## BaGaO8P2 (C2/m), neutral gallium self-interstitial, 36-atom supercell, referenced to the pure elements
HSE06 hybrid DFT results
remark: doubtful: it includes the strain energy of another functional's geometry
formation energy: -8.5 eV

## GeNi14V (P4/mmm), neutral nickel vacancy (site 3 of 5), 32-atom supercell, referenced to the pure elements
mBEEF results
remark: doubtful: it includes the strain energy of another functional's geometry
formation energy: 1.6 eV

## AlIn2N3 (P6_3mc), neutral antisite aluminum on the indium sublattice (site 1 of 2), 48-atom supercell, referenced to the pure elements
r2SCAN+D3(BJ)-ATM results
formation energy: -3.0 eV

## CuPdSc2 (Fm-3m), neutral oxygen at an interstitial site, 32-atom supercell, referenced to the pure elements
MS0 results
remark: doubtful: it includes the strain energy of another functional's geometry
formation energy: -3.8 eV

## Ge3Mo8Si3Ti2 (P1), neutral antisite titanium on the germanium sublattice (next to 2 Ge and 8 Mo), 32-atom supercell, referenced to the pure elements
DFT (PBEsol) results
remark: doubtful: it relaxed to a cell whose proportions differ from the given one's by over 8%
formation energy: 0.9 eV

## Ba2CuO6W (I4/mmm), neutral oxygen vacancy (5-fold site), 30-atom supercell, referenced to the pure elements
r2SCAN+D3(BJ)-ATM results
formation energy: 4.0 eV

## NbNiSn (P6_3/mmc), neutral tin vacancy, 36-atom supercell, referenced to the pure elements
PET-OMat-S (machine-learned potential) results
formation energy: 2.2 eV

## Ga2SbZr5 (Fmmm), neutral antisite zirconium on the gallium sublattice, 32-atom supercell, referenced to the pure elements
PET-OMAD-S (machine-learned potential) results
formation energy: 2.2 eV

## Bi2SSb2Te5 (Cm), neutral antisite sulfur on the antimony sublattice (site 2 of 2), 30-atom supercell, referenced to the pure elements
PBEsol+D3 results
remark: doubtful: it includes the strain energy of another functional's geometry
formation energy: 1.5 eV

## Mo4NbTa2Ti (R-3m), neutral antisite titanium on the tantalum sublattice, 32-atom supercell, referenced to the pure elements
HSE06 hybrid DFT results
remark: doubtful: it includes the strain energy of another functional's geometry
formation energy: 0.6 eV

## CrB2 (P63/mmc), neutral Cr vacancy, 48-atom cell, Cr-rich
MS1 results
remark: doubtful: it includes the strain energy of another functional's geometry
formation energy: 3.0 eV

## CaLaZn (I4mm), neutral Ca vacancy, 27-atom cell, from the pure elements
r2SCAN meta-GGA results
formation energy: 1.9 eV

## Mg4Rh5Zn (P4/mmm), neutral Mg vacancy (8-fold site), 40-atom cell, from the pure elements
HSE06 hybrid DFT results
remark: doubtful: it includes the strain energy of another functional's geometry
formation energy: 3.8 eV

## AsSr2 (I4/mmm), neutral strontium vacancy (9-fold site), As-rich limit, 30-atom supercell
r2SCAN meta-GGA results
remark: doubtful
formation energy: -0.4 eV

## Au3InNi3Sn5 (P3m1), neutral antisite gold on the nickel sublattice (site 2 of 3), 36-atom supercell, referenced to the pure elements
PET-OMat-S (machine-learned potential) results
formation energy: 0.5 eV

## CrTiVSe4 (P1), neutral Se vacancy (next to 1 Cr, 2 Ti and 1 V), 35-atom cell, from the pure elements
r2SCAN meta-GGA results
formation energy: 3.4 eV

## AuBiPdPt (F-43m), neutral gold vacancy, 32-atom supercell, referenced to the pure elements
TM results
remark: doubtful: it includes the strain energy of another functional's geometry
formation energy: 1.0 eV

## AgF6Hg (P-1), neutral fluorine vacancy (site 3 of 3), 32-atom supercell, referenced to the pure elements
DFT-LDA results
remark: doubtful: it includes the strain energy of another functional's geometry
formation energy: 1.2 eV

## In8P3As2Sb3 (Cm), neutral In vacancy (site 3 of 8), 48-atom cell, from the pure elements
r2SCAN meta-GGA results
remark: doubtful: it includes the strain energy of another functional's geometry
formation energy: 3.9 eV

## Si8TiV2W (P2), neutral silicon vacancy (site 1 of 8), 36-atom supercell, referenced to the pure elements
HSE06 hybrid DFT results
remark: doubtful: it includes the strain energy of another functional's geometry
formation energy: 1.7 eV

## L21 AlCu2Sc, neutral antisite copper on the aluminum sublattice, 32-atom supercell, referenced to the pure elements
WC results
remark: doubtful: it includes the strain energy of another functional's geometry
formation energy: 1.3 eV

## In3O2Sr9 (P-3m1), neutral antisite indium on the strontium sublattice (12-fold site), 28-atom supercell, referenced to the pure elements
vdW-DF3-opt1 results
remark: doubtful: it includes the strain energy of another functional's geometry
formation energy: 0.8 eV

## CaO3Ti (Imma), neutral oxygen vacancy (3-fold site), 40-atom supercell, referenced to the pure elements
r2SCAN meta-GGA results
formation energy: 5.8 eV

## BiLaO6Ru2 (Imm2), neutral ruthenium vacancy, 30-atom supercell, referenced to the pure elements
r2SCAN+D3(BJ) results
remark: doubtful: it includes the strain energy of another functional's geometry
formation energy: -1.0 eV